BiIn₂Sb (P4mm, #99) / PBEsol / average DOS within approximately ±0.4 eV of the Fermi level: 0.336 states/eV per atom / E_mix (ref. InBi and InSb, both P4/nmm): 1.556 meV/atom
Bi₃Pt₂Te (P3̄, #147), substitutional Mo impurity at the Bi site, 1 in 18 / r2SCAN / average DOS within approximately ±0.4 eV of the Fermi level: 0.454 states/eV per atom
MoNb₂Se₈W (P6̄m2, #187), substitutional Bi impurity at the Nb site, 1 in 6 / rev-vdW-DF2 / average DOS within approximately ±0.4 eV of the Fermi level: 0.354 states/eV per atom
As₈AuPt₃ (R3̄, #148) / MN15-L / average DOS within approximately ±0.4 eV of the Fermi level: 0.287 states/eV per atom
Ba₃O₉Sn₂Ta (P4/mmm, #123), neutral Ta self-interstitial, 30-atom cell / r2SCAN+D3(BJ) / average DOS within approximately ±0.4 eV of the Fermi level: 0.069 states/eV per atom
NiSiTa (P6̄2m, #189), neutral Ta vacancy defect, 27-atom cell / HSE06 / average DOS within approximately ±0.4 eV of the Fermi level: 0.365 states/eV per atom
RhPd3 (Pm-3m), neutral C interstitial, 32-atom cell / r2SCAN / average DOS within approximately ±0.4 eV of the Fermi level: 1.478 states/eV per atom
AuNi₄Sc (F4̄3m, #216), neutral Au vacancy defect, 24-atom cell / OFR2 / average DOS within approximately ±0.4 eV of the Fermi level: 1.065 states/eV per atom
Al₂NbRu (P4/mmm, #123), substitutional Cd impurity at the Al site, 5% Cd / PBEsol / average DOS within approximately ±0.4 eV of the Fermi level: 0.599 states/eV per atom
Ag₃Sn (Pm3̄m, #221), substitutional Au impurity at the Ag site, 1 in 24 / r2SCAN+rVV10 (remark: doubtful) / average DOS within approximately ±0.4 eV of the Fermi level: 0.273 states/eV per atom
Rh₃Ta (R3̄m, #166) / r2SCAN / average DOS within approximately ±0.4 eV of the Fermi level: 0.559 states/eV per atom / G_VRH: 169.9 GPa / Young's modulus (Voigt–Reuss–Hill average): 425.7 GPa / ν (Hill average): 0.253 / longitudinal wave speed cL in a polycrystal: 6.036 km s⁻¹ / transverse sound velocity vt of the polycrystalline aggregate: 3.472 km s⁻¹
CGeSi₈ (Imm2, #44) / r2SCAN+SOC / average DOS within approximately ±0.4 eV of the Fermi level: 0.043 states/eV per atom
AlPd₅Ta (P4/mmm, #123), neutral Pd-on-Ta antisite defect, 28-atom cell / r2SCAN / average DOS within approximately ±0.4 eV of the Fermi level: 0.317 states/eV per atom
As₃Ba₂Ta (Cmcm, #63) / r2SCAN / average DOS within approximately ±0.4 eV of the Fermi level: 0.252 states/eV per atom
MnTe₆Ti₂ (P3̄m1, #164), neutral Mn self-interstitial, 36-atom cell / rVV10 / average DOS within approximately ±0.4 eV of the Fermi level: 0.674 states/eV per atom / spin polarization P close to the Fermi level: -8.46 % / total spin moment per cell: 14.89 Bohr magnetons / largest local spin magnetic moment μ_spin: 3.656 Bohr magnetons
Al₄CoRh₃ (P4/mmm, #123), substitutional Zn impurity at the Al site (8-fold site), 1 in 16 / HSE06 / average DOS within approximately ±0.4 eV of the Fermi level: 0.178 states/eV per atom / spin polarization P close to the Fermi level: 33.26 % / total spin moment per cell: 2.781 Bohr magnetons / largest local spin magnetic moment μ_spin: 1.213 Bohr magnetons
As₂CaRu₂ (I4/mmm, #139), substitutional Sn impurity at the As site, 1 in 10 / r2SCAN / average DOS within approximately ±0.4 eV of the Fermi level: 0.341 states/eV per atom
Ag₂Al (P6̄2m, #189) / HSE06 / average DOS within approximately ±0.4 eV of the Fermi level: 0.239 states/eV per atom
AgCa₂Ga₅ (P2₁/m, #11), neutral C interstitial, 32-atom cell / MS-B86bl / average DOS within approximately ±0.4 eV of the Fermi level: 0.304 states/eV per atom
C₄TaW₂Zr (P2₁/m, #11) / PBEsol / average DOS within approximately ±0.4 eV of the Fermi level: 0.294 states/eV per atom
Ir₂O₆Sr (P3̄1m, #162), substitutional Pt impurity at the Ir site, 1 in 6 / LDA / average DOS within approximately ±0.4 eV of the Fermi level: 0.718 states/eV per atom / spin polarization P close to the Fermi level: -0.86 % / total spin moment per cell: 3.43 Bohr magnetons / largest local spin magnetic moment μ_spin: 0.457 Bohr magnetons
AuBa₃ (Cmcm, #63), neutral Au vacancy defect, 24-atom cell / r2SCAN / average DOS within approximately ±0.4 eV of the Fermi level: 1.264 states/eV per atom
Ba₂FeO₆Ta (P4/mmm, #123), neutral O vacancy defect (next to 1 Fe and 1 Ta), 30-atom cell / r2SCAN (remark: not the ground state; doubtful: the run may have ended in a false, metastable or unconverged electronic or spin state) / average DOS within approximately ±0.4 eV of the Fermi level: 0.157 states/eV per atom / spin polarization P close to the Fermi level: -52.28 % / total spin moment per cell: 12.37 Bohr magnetons / largest local spin magnetic moment μ_spin: 3.716 Bohr magnetons
Ag4Cu5 (P3m1) / LDA / average DOS within approximately ±0.4 eV of the Fermi level: 0.277 states/eV per atom